Simulation summary

Crystal  Case  Theory  Remark  Result
the reaction RuF5* + AlH3* → AlH3F* + RuF4* on Ru(0001)  -  harmonic transition-state theory on optB88-vdW//rev-vdW-DF2  the same calculation in rev-vdW-DF2 missed its lab check on barriers  200 °C forward rate constant per site at unit coverages, log10(k/s⁻¹) 10.8; 300 °C forward rate constant per site at unit coverages, log10(k/s⁻¹) 11.2; 400 °C forward rate constant per site at unit coverages, log10(k/s⁻¹) 11.4; log10 of the reverse rate constant in s⁻¹ at 300 °C, per site at unit coverages -9.2
loss of one Br atom from adsorbed AlH2Br to the Mo(110) surface, leaving AlH2* and Br*  -  harmonic transition-state theory on optB88-vdW//rev-vdW-DF2  the same calculation in rev-vdW-DF2 missed its lab check on barriers; only an estimate, as no saddle converged  log₁₀ of the forward rate constant kf (s⁻¹) at 200 °C 11.8; log₁₀ of the forward rate constant kf (s⁻¹) at 300 °C 12.1; log₁₀ of the forward rate constant kf (s⁻¹) at 400 °C 12.4; log10 of the reverse rate constant in s⁻¹ at 300 °C, per site at unit coverages 8.3; log10 of the reaction probability per gas-surface collision at 300 °C 0.0
breakdown of CNC(CH2)NC already adsorbed on nickel (111) into CH2CNC* and CN*  -  harmonic transition-state theory on optB88-vdW//rev-vdW-DF2  the same calculation in rev-vdW-DF2 missed its lab check on barriers  log₁₀ of the forward rate constant kf (s⁻¹) at 200 °C -2.1; log₁₀ of the forward rate constant kf (s⁻¹) at 300 °C 0.6; log₁₀ of the forward rate constant kf (s⁻¹) at 400 °C 2.4; log10 of the reverse rate constant in s⁻¹ at 300 °C, per site at unit coverages 7.2
hydrogen transfer from adsorbed SiH2I to the Si-terminated TiSi(210) surface (b < c < a setting) to form adsorbed SiHI  -  harmonic transition-state theory on rev-vdW-DF2  this method missed its lab check on barriers  log₁₀ of the forward rate constant kf (s⁻¹) at 200 °C 8.7; log₁₀ of the forward rate constant kf (s⁻¹) at 300 °C 9.4; log₁₀ of the forward rate constant kf (s⁻¹) at 400 °C 9.9; log10 of the reverse rate constant in s⁻¹ at 300 °C, per site at unit coverages 9.8
reaction Rh(hfac)(CO)* → Rh(hfac)* + CO* on Rh(111)  hfac: hexafluoroacetylacetonate  harmonic transition-state theory on r²SCAN+rVV10//rev-vdW-DF2  the same calculation in rev-vdW-DF2 missed its lab check on barriers; the slab's lower magnetic state isn't used  log₁₀ of the forward rate constant kf (s⁻¹) at 200 °C 7.7; log₁₀ of the forward rate constant kf (s⁻¹) at 300 °C 8.6; log₁₀ of the forward rate constant kf (s⁻¹) at 400 °C 9.2; log10 of the reverse rate constant in s⁻¹ at 300 °C, per site at unit coverages 10.5
reaction Al(CH3CH(CH2)CH3)2* → Al(CH3CH(CH2)CH3)* + CH3CH(CH2)CH3* on Al-terminated RuAl(100)  -  harmonic transition-state theory on r²SCAN+rVV10//rev-vdW-DF2  the same calculation in rev-vdW-DF2 missed its lab check on barriers  log₁₀ of the forward rate constant kf (s⁻¹) at 200 °C 3.7; log₁₀ of the forward rate constant kf (s⁻¹) at 300 °C 5.4; log₁₀ of the forward rate constant kf (s⁻¹) at 400 °C 6.5; log10 of the reverse rate constant in s⁻¹ at 300 °C, per site at unit coverages 9.6
surface reaction Al(N(CH3)2)(C5H5)* → Al(N(CH3)2)* + C5H5* on Al3Sc(111) (Al/Sc termination)  -  harmonic transition-state theory on r²SCAN+rVV10//rev-vdW-DF2  the same calculation in rev-vdW-DF2 missed its lab check on barriers  log₁₀ of the forward rate constant kf (s⁻¹) at 200 °C 6.7; log₁₀ of the forward rate constant kf (s⁻¹) at 300 °C 7.7; log₁₀ of the forward rate constant kf (s⁻¹) at 400 °C 8.5; log10 of the reverse rate constant in s⁻¹ at 300 °C, per site at unit coverages 3.2
decomposition of adsorbed Co(CO)2 to adsorbed Co(CO) and adsorbed CO on Co/Si-terminated CoSi2(110)  -  harmonic transition-state theory on r²SCAN+rVV10//rev-vdW-DF2  the same calculation in rev-vdW-DF2 missed its lab check on barriers; no saddle was found on the path  log₁₀ of the forward rate constant kf (s⁻¹) at 200 °C 11.4; log₁₀ of the forward rate constant kf (s⁻¹) at 300 °C 11.8; log₁₀ of the forward rate constant kf (s⁻¹) at 400 °C 12.1; log10 of the reverse rate constant in s⁻¹ at 300 °C, per site at unit coverages -1.5
scission of chemisorbed Ru(CO)3 into adsorbed Ru(CO)2 and adsorbed CO on CsCl-type RuSi(110) with Ru/Si termination  -  harmonic transition-state theory on optB88-vdW//rev-vdW-DF2  the same calculation in rev-vdW-DF2 missed its lab check on barriers  log₁₀ of the forward rate constant kf (s⁻¹) at 200 °C 6.4; log₁₀ of the forward rate constant kf (s⁻¹) at 300 °C 7.5; log₁₀ of the forward rate constant kf (s⁻¹) at 400 °C 8.3; log10 of the reverse rate constant in s⁻¹ at 300 °C, per site at unit coverages 5.7
reaction Al(acac)* → Al* + acac* on Al/Ni-terminated NiAl(110)  acac: acetylacetonate  harmonic transition-state theory on r²SCAN+rVV10//rev-vdW-DF2  the same calculation in rev-vdW-DF2 missed its lab check on barriers  log₁₀ of the forward rate constant kf (s⁻¹) at 200 °C -8.7; log₁₀ of the forward rate constant kf (s⁻¹) at 300 °C -4.9; log₁₀ of the forward rate constant kf (s⁻¹) at 400 °C -2.2; log10 of the reverse rate constant in s⁻¹ at 300 °C, per site at unit coverages 10.0
surface step C2H5* + O* → CH3CH* + OH* on the (111) face of platinum  -  harmonic transition-state theory on r²SCAN+rVV10//rev-vdW-DF2  the same calculation in rev-vdW-DF2 missed its lab check on barriers  200 °C forward rate constant per site at unit coverages, log10(k/s⁻¹) -1.0; 300 °C forward rate constant per site at unit coverages, log10(k/s⁻¹) 1.4; 400 °C forward rate constant per site at unit coverages, log10(k/s⁻¹) 3.1; log10 of the reverse rate constant in s⁻¹ at 300 °C, per site at unit coverages 1.8
reaction Ni(cyclo[CCHCHCHCH])(CH2CHCH2)* → Ni(CH2CHCH2)* + cyclo[CCHCHCHCH]* on Ni-terminated δ-Ni2Si(100) (axes b < a < c)  -  harmonic transition-state theory on rev-vdW-DF2  this method missed its lab check on barriers  log₁₀ of the forward rate constant kf (s⁻¹) at 200 °C 7.5; log₁₀ of the forward rate constant kf (s⁻¹) at 300 °C 8.4; log₁₀ of the forward rate constant kf (s⁻¹) at 400 °C 9.1; log10 of the reverse rate constant in s⁻¹ at 300 °C, per site at unit coverages 12.3
Ir(hfac)(CO)* → Ir(CO)* + hfac* on the Ir(111) surface  hfac: hexafluoroacetylacetonate  harmonic transition-state theory on RPBE//rev-vdW-DF2  DFT didn't follow the whole path  log₁₀ of the forward rate constant kf (s⁻¹) at 200 °C 5.1; log₁₀ of the forward rate constant kf (s⁻¹) at 300 °C 6.4; log₁₀ of the forward rate constant kf (s⁻¹) at 400 °C 7.4; log10 of the reverse rate constant in s⁻¹ at 300 °C, per site at unit coverages 8.9
the reaction MoO2(NH3)Br2* → MoO2(NH2)Br2* + H* on Mo/N-terminated β-Mo2N(001)  -  harmonic transition-state theory on RPBE//rev-vdW-DF2  a much lower path may exist  log₁₀ of the forward rate constant kf (s⁻¹) at 200 °C -6.2; log₁₀ of the forward rate constant kf (s⁻¹) at 300 °C -2.8; log₁₀ of the forward rate constant kf (s⁻¹) at 400 °C -0.5; log10 of the reverse rate constant in s⁻¹ at 300 °C, per site at unit coverages -1.3
reaction (Cp)* → cyclo[CCHCHCHCH]* + H* on Ni/Si-terminated NiSi(111) precovered with 13.0 Si per nm²  1.16 nm² surface supercell  harmonic transition-state theory on rev-vdW-DF2  this method missed its lab check on clean surfaces' barriers  log₁₀ of the forward rate constant kf (s⁻¹) at 200 °C 2.0; log₁₀ of the forward rate constant kf (s⁻¹) at 300 °C 4.3; log₁₀ of the forward rate constant kf (s⁻¹) at 400 °C 6.0; log10 of the reverse rate constant in s⁻¹ at 300 °C, per site at unit coverages 1.4
the reaction Ta(N(CH3)2)4(NH)* → Ta(HN(CH3)2)(N(CH3)2)3N* on N-terminated ε-TaN(10-11)  -  harmonic transition-state theory on rev-vdW-DF2  this method missed its lab check on barriers  log₁₀ of the forward rate constant kf (s⁻¹) at 200 °C 6.8; log₁₀ of the forward rate constant kf (s⁻¹) at 300 °C 7.9; log₁₀ of the forward rate constant kf (s⁻¹) at 400 °C 8.7; log10 kr (s⁻¹) for the reverse reaction at 300 °C 6.6